Calculated properties

| Crystal | Symmetry | Case | Functional | Remark | Result |
|---|---|---|---|---|---|
| InGaAl3P5 | #8 | neutral phosphorus monovacancy (site 3 of 5), 30-atom supercell, elemental reference states | PET-OMat-S (machine-learned potential) | - | energy of formation 3.96 eV |
| hexagonal chromium disilicide | - | palladium atom occupying a silicon lattice site, substituted fraction x = 1/18 | optB88-vdW | doubtful: it includes the strain energy of another functional's geometry | energy of substitution 1.03 eV |
| Mg2AgGaTe4 | #121 | tin atom occupying a gallium lattice site, substituted fraction x = 1/4 | HSE | - | computed widest band gap in the vicinity of the Fermi level 1.091 eV; computed occupied-unoccupied gap 0.000 eV |
| Ti5WZn2 | #139 | - | r²SCAN | - | E_form -0.11 eV atom⁻¹ |
| InGeTe3 | #162 | - | SG4 | doubtful: it includes the strain energy of another functional's geometry | E_form -0.15 eV atom⁻¹ |
| TaRuCoZn | #216 | platinum atom occupying a ruthenium lattice site, substituted fraction x = 1/8 | MACE-MPA-0 (machine-learned potential) | - | energy of substitution -0.35 eV |
| Al4PAsSb2 | #156 | neutral antimony monovacancy (site 2 of 2), supercell of 32 atoms | mBJ | doubtful: the moment doesn't fit the electron count, so bands are partly filled on this k-mesh | net spin magnetization integrated over the cell 0.572 Bohr magnetons; maximum local spin moment 0.035 Bohr magnetons |
| La4AgZn2Al | R-3m | (10-10) surface, 7.6 Å film | r²SCAN | - | mean nearest-neighbor separation 3.126 Å; film thickness measured between the outermost atomic centers 6.203 Å; min. internuclear distance 3.021 Å |